| crystal | symmetry | case | method | theoretical smallest direct gap [eV] |
|---|---|---|---|---|
| BiGaCl6 | R-3 | on the lattice of BiAlCl6 | WC | 2.688 |